Computed values

DFT-r2SCAN run on Re at a Σ = 13 (431)[-111] symmetric tilt GB in body-centred cubic Mo, substituted for Mo where the boundary is most open, one solute atom per 1.01 nm² of grain boundary (remark: this method missed its lab check) finished: solute binding energy relative to a substitutional site in bulk Mo, negative if bound = 0.11 eV